Simulation summary

single In_Al defect in the first atomic layer of NiAl(110) (Al/Ni termination) by rev-vdW-DF2 (remark: this method missed its lab check on pure metals) → substitution energy of In for Al (In referenced to gas-phase InH3 minus 3/2 H2, Al to solid Al) -1.81 eV, segregation energy ΔE_seg referenced to a like site 4.2 Å beneath the surface (negative values favour this site) -1.23 eV
amorphous phase of InGaZnO4 (3 K/ps quench), O atom (neighbours Ga at 1.88 Å (which has 4 O), Ga at 1.92 Å (3 O), Zn at 1.98 Å (4 O), Zn at 2.19 Å (4 O); 2.12 Å from the defect) at an O vacancy (charge 0; the missing O was bonded to 1 In, 1 Ga and 1 Zn; nearest metals Ga at 1.5 Å, Zn at 1.8 Å, In at 1.8 Å, In at 3.4 Å and Zn at 3.4 Å) by r2SCAN with a full core hole (remark: such values missed their lab check; a learned potential made the glass) → O K-edge absorption onset shift relative to the same atom without the defect -0.58 eV, shift in the center of gravity of the O K-edge absorption relative to the same atom without the defect -0.38 eV
Si(100)-(2×1), with one H on each dimer atom, band of the Si-Si stretch of Si bonded to three C and Si (mixed with the motion of the slab's own bonds; one mode per cell) at the reacting site after the step Si-H* + SiMe3Cl → Si-SiMe3* + HCl, 1.2 nm² cell by rev-vdW-DF2 (remark: the product may have lower forms; less sure, as it couples to atoms that were held) → harmonic frequency 428 cm-1
the aqueous cleavage of the Si-Si bond of Si(SiH3)2(OH)-SiH3 (a cluster model of silicon) by HF with acetic acid, 3 further explicit waters, etchant at 1 mol/L, its parts already together, associative path by ωB97M-V/C-PCM//B3LYP-D4 (remark: this method missed its lab check) → free energy of activation ΔG_act (25 °C, max. rise from reactants or any prior minimum) 95.4 kJ mol⁻¹, log10 of the reaction rate per bond in 1/s from the Eyring equation at 25 °C with the preassociated etchant complex at 1 M -3.9
Al-terminated Al3Ti(110) slab carrying adsorbed Al(CH3CH(CH2)CH3)Br2 by detailed balance with unit sticking on RPBE//rev-vdW-DF2 (remark: the same calculation in rev-vdW-DF2 missed its lab check on binding energies) → log10 of the rate constant for desorption in s⁻¹ at 200 °C 10.2, log10 of the rate constant for desorption in s⁻¹ at 300 °C 11.5, log10 of the rate constant for desorption in s⁻¹ at 400 °C 12.4
gas-phase transition state [WF6···Si(OH)(CH3)(OSiH3)2]‡ leading to W(OSi(CH3)(OSiH3)2)F5 + HF, singlet path; second reactant: a molecular model of a silanol beside a methyl; surface modeled: a low-k organosilicate by ωB97X-D3(BJ) → magnitude of the imaginary vibrational frequency 358 cm-1, sum of Hirshfeld atomic charges Σq over the fragment from reactant 1 -0.01 e
oxygen interstitial close to the amorphous Al2O3/amorphous InGa3Zn2O8 interface, 1.2 Å into the amorphous Al2O3 from interface 2, bonded to 1 Ga + 1 O + 1 Zn at charge +2, bonded to 2 Al + 1 Zn at charge -2, Fermi level at the VBM of amorphous InGa3Zn2O8, against O2 molecules by r2SCAN (remark: one site in one model; includes a wider rearrangement of the stack; not converged with the cell's size; not checked against measurements) → formation energy, charge state -2 2.96 eV
hydroxylated anatase TiO2(001) surface (4.7 terminal OH/nm²), surface Ti atom (bonded to 5 O; 1.7 Å below the surface's top heavy atom; one of 9 alike) by r2SCAN on r2SCAN+rVV10 geometries (remark: the real surface's full reconstruction is left out) → Bader charge on Ti in the ground state 2.28 e, Bader charge of Ti with the core hole (hole charge included) 2.09 e, spread of the Ti 2p3/2 initial-state shifts across like atoms (highest minus lowest) 0.45 eV
interstitial O near the interface of SiO2 on Si(001) under 1.5% biaxial compression, 0.1 Å into the Si from interface 1, bonded to 2 Si at charge 0, bonded to 2 Si at charge -2 by HSE06 (remark: one site in one model; shallow levels aren't counted) → defect charge stable across the Si bandgap 0.00 e
pseudomorphic Os on Ir(111) by r2SCAN+rVV10 (remark: this method missed its lab check on wetting) → energy cost per film atom of growing monolayer 1 from strain-free bulk metal (negative when wetting is favoured) 0.38 eV, incremental formation energy per atom of layer 2 vs. unstrained bulk metal -0.13 eV, incremental formation energy per atom of layer 3 vs. unstrained bulk metal -0.01 eV, first-monolayer wetting energy per unit area relative to the bulk metal (negative = wetting) 0.96 J m⁻², monolayer binding energy per adatom, relative to atoms in vacuum, for the first ML (> 0 if bound) 8.18 eV, energy per atom to bury the first monolayer beneath the top substrate layer -0.39 eV
one Mo atom on free-standing pristine monolayer 1H-MoS2, at 6% biaxial tension by r2SCAN+rVV10 (remark: not checked against measurements; may not be converged; a trap on the path costs more to leave; assumes that the spin changes freely) → Eb for penetration through the sheet, from the landing site 0.13 eV
bare monoclinic ZrO2(-111), reaction Hf(NMe2)3* → Hf(NMe2)2* + NMe2* (further dissociation; following Hf(NMe2)4 → Hf(NMe2)3* + NMe2*; the grafted Hf is bonded to three O of the surface), 1.33 nm² cell by r2SCAN+rVV10 → q_Bader of the reacting Zr atom at the TS 2.64 e, q_Bader of the reacting O atom at the TS -1.32 e, q_Bader of the reacting Hf atom at the TS 2.53 e, q_Bader of the reacting N atom at the TS -1.22 e
wurtzite AlN containing 41.7 at.% scandium relative to total cations, (0001) film at 0% biaxial strain, one quasi-random Al28Sc20N48 cell, single domain by r2SCAN (remark: not checked against measurements) → piezoelectric modulus e31 -0.74 C/m2, piezoelectric modulus e15 -0.20 C/m2, e31,f -2.83 C/m2
Ta (space group No. 229), isolated 1.17 nm thick (110) slab, 5 atomic layers, with 6.5 Cl atoms/nm² adsorbed in an ordered layer on the top face, 300 K, current along [1-1-1] by r2SCAN (remark: not checked against measurements) → ballistic conductance per unit width G/W 16.4 G₀/nm, conductance per unit cross-section in the ballistic limit 1.09 ×10¹⁵ S/m², specific ballistic conductance (G/A) divided by its bulk value 0.638, σ/σ_bulk (same constant τ) 0.425, ballistic conductance relative to the clean film along the same crystal direction 0.885
the reaction CHNH2* → NH2* + CH* on Ru(10-15) by RPBE//rev-vdW-DF2 → intrinsic activation energy of the surface step, from the adsorbed reactant 0.94 eV
bare TiN(100), ordered monolayer of the alkyne C14H26 (R-C≡CH → RCC* + ½ H2, R = dodecyl), 4.48 molecules per nm², 2 per cell by optB88-vdW on rev-vdW-DF2 geometries (remark: not checked against measurements; noisy by about 0.05 eV) → substrate work function before coating 3.19 eV
B1 TiC (001)–FCC Ir (111) contact, listed from the bottom up, matched at 11:16 surface cells, strained by up to 1%, each crystal's close-packed rows turned from the last one's by 4° by r2SCAN + Landauer transport (remark: this method missed its lab check on sharp joins of pure metals; an idealized interface) → areal resistance 3.40 fΩ m², mean electron reflection probability 1 − ⟨T⟩, incident from the bottom TiC lead 38.1 %, average reflection probability R for electrons incident from the upper Ir side 90.0 %, Landauer G/A 0.1882 ×10¹⁵ S/m²
the aqueous cleavage of the Si-O bond of Si(OSiH3)(OH)2-OH (a cluster model of SiO2) by HF, 3 further explicit waters, etchant at 1 mol/L, associative path by r2SCAN-D4/SMD//B3LYP-D4 (remark: this method missed its lab check) → free energy of activation ΔG_act (25 °C, max. rise from reactants or any prior minimum) 47.3 kJ mol⁻¹, lg(k/s⁻¹) per bond from Eyring theory at 25 °C and c(etchant) = 1 mol/L 4.5
gas-phase reaction Ru(C2H5)Cp(CO) + C6H5OH → RuH(OC6H5)(C2H5)Cp(CO), second reactant: a molecular model of a phenolic hydroxyl; surface modeled: an oxidised carbon mask, or a resist by ωB97M-V//ωB97X-D3(BJ) (remark: not checked against measurements; a species has a lower, rearranged form) → ΔH_rxn at 298 K 40.2 kJ mol⁻¹, Gibbs free energy of reaction at 100 °C and 1 bar 110.5 kJ mol⁻¹, Gibbs free energy of reaction at 200 °C and 1 bar 130.2 kJ mol⁻¹, Gibbs free energy of reaction at 300 °C and 1 bar 149.9 kJ mol⁻¹, Gibbs free energy of reaction at 400 °C and 1 bar 169.5 kJ mol⁻¹
H/Co(0001) (θ = 1 ML, fcc hollows), butanethiol adsorbed, 0.84 nm² cell by r2SCAN+rVV10 → minimum H(molecule)–Co(surface) distance 2.94 angstrom, net Bader charge of the adsorbed molecule -0.01 e
bare Ir(111) surface, Br atom (bonded to 3 Ir of the surface) of reacted HBr (split into Br (on Ir) and H (on Ir)), coverage 0.98 per nm² by RPBE ΔSCF on r2SCAN+rVV10 geometries (remark: other products may be lower) → Br 3d5/2 core-level binding energy relative to EF (calibrated against one experimental peak) 69.36 eV
adsorbed layer of F atoms on Hf/N-terminated HfN(100), 1.03 nm² cell by harmonic free energies on RPBE//rev-vdW-DF2 (remark: not checked against measurements; rough, and ignores reactions; a lower bound, as no denser layer was counted) → equilibrium surface coverage at 200 °C under 10 Pa of F2 19.5 per nm², equilibrium surface coverage at 300 °C under 10 Pa of F2 19.5 per nm², equilibrium surface coverage at 400 °C under 10 Pa of F2 19.5 per nm²
amorphous In-Ga-Zn oxide (In:Ga:Zn = 1:1:4), Zn atom (bonded to 4 O; 3.13 Å from the defect) at interstitial H (charge -1; as a hydroxyl; nearest metals In at 2.5 Å, Zn at 2.7 Å, Zn at 2.7 Å, Zn at 2.7 Å and Zn at 2.7 Å) by LAK on r2SCAN geometries (remark: such values missed their lab check; a learned potential made the glass; metals trap two of the electrons, and in HSE06 such forms are almost never as stable as charge +1; includes a lasting rearrangement of the glass) → ⁶⁷Zn quadrupole coupling C_Q (eQV_zz/h) 35.8 MHz
Hf in place of Al at the 180° domain wall on (21-30) in wurtzite AlN, an IDB* with a kink every 2½ cells, whose step moves those kinks, at +2% biaxial strain across the polar axis, charge +1, one defect per 82 Å² of wall by HSE06 on r2SCAN+rVV10 geometries (remark: not checked against measurements) → clean-wall barrier for an equal wall area 0.824 eV
a single Mo adatom at a close-packed step, with Ta in every second site of its edge, of Mo(110) by transition-state theory on r2SCAN+rVV10 (remark: this method missed its lab check on barriers; the slab's magnetism may be an artefact; the added element's arrangement is assumed) → hopping rate per path along the step edge, at its foot, at 25 °C 5.5 s⁻¹, hopping rate per path along the step edge, at its foot, at 100 °C 1200 s⁻¹, hopping rate per path along the step edge, at its foot, at 250 °C 580000 s⁻¹, hopping rate per path along the step edge, at its foot, at 400 °C 1.8e+07 s⁻¹
clean RuAl(110), surface Ru atom (bonded to H, 6 Al and 4 Ru, and to C of the adsorbate; 0.2 Å above the adsorbate-free surface's top heavy atom; one of 2 alike) beside reacted CoCp2 (split into C10H8Co (on Ru) and 2 × H (on Ru)), coverage 1.00 per nm² by r2SCAN ΔSCF on r2SCAN+rVV10 geometries (remark: its lab check passed, but had no case like this; other products may be lower) → ruthenium 3d5/2 core-electron binding energy shift (ΔCEBE) from the same level in the substrate 0.45 eV, Ru 3d5/2 core-level shift excluding final-state screening, relative to the same line of the substrate 0.47 eV, final-state contribution to the Ru 3d5/2 core-level shift relative to the substrate peak -0.02 eV
polar orthorhombic (Pca21) ZrO2 with Y on 12.5% of the cation sites, Ce on 6.25% of the cation sites and compensating vacancies on 3.12% of the O sites, stress-free, one quasi-random Zr26Y4Ce2O62 cell, uniform polarization reversal through the tetragonal structure by PBEsol (remark: the same calculation in r2SCAN+rVV10 missed its lab check; the polar phase is strongly distorted; includes an atom's hop to another site; real films switch at far lower fields) → forward intrinsic coercive field (maximum-slope estimate from the switching path) 6.6 MV/cm, Ec,int from the path's maximum slope, backward direction 8.2 MV/cm
gas-phase DI channel e⁻ + CFClBrI → 2e⁻ + CClBrI⁺ + F by r2SCAN-D4//ωB97X-D3(BJ) → thermodynamic energy threshold E_thr at 0 K 11.99 eV
gas-phase reaction PH2(CF3) → PH2 + CF3 by ωB97M-V//PBE0-D3(BJ) → bond dissociation enthalpy at 298 K 311.5 kJ mol⁻¹, ΔGr at 298 K and 1 bar 262 kJ mol⁻¹, ΔGr at 500 K and 1 bar 229 kJ mol⁻¹, ΔGr at 700 K and 1 bar 197 kJ mol⁻¹
polar orthorhombic (Pca21) HfO2 with B on 6.25% of the cation sites and compensating vacancies on 1.56% of the O sites, stress-free, one quasi-random Hf30B2O63 cell, uniform polarization reversal with the polar and spacer layers swapping roles by PBEsol (remark: not checked against measurements; another path to the same state is lower) → ΔEsw (switching barrier) 80.8 meV per formula unit
gaseous GeH(OMe)⁻, doublet, anion of: hydrido(methoxo)germanium by ωB97X-D3(BJ) → zero-point energy 1.260 eV, lowest harmonic vibrational frequency 84 cm-1, largest harmonic wavenumber 2985 cm-1
splitting of Zr(OH)2F-OZr(OH)3 (ZrO2 model cluster) at the Zr–O bond by H2O2 (its O–O bond remaining unbroken) under aqueous conditions, 3 further explicit waters, etchant at 1 mol/L, an alternative to the lowest path found, a path on which the metal first binds the new group by PBE0-D3(BJ)/SMD//B3LYP-D4 (remark: this method missed its lab check; rough, as a constrained structure stands in for a saddle; the metal has fewer neighbors than in many solids, so may react far more easily than its film; the metal may hold too few waters; ωB97M-V's barriers on metals are below measured ones; forms with a further bridge, which can be much lower, were left out) → free energy of activation ΔG_act (25 °C, max. rise from reactants or any prior minimum) 85.8 kJ mol⁻¹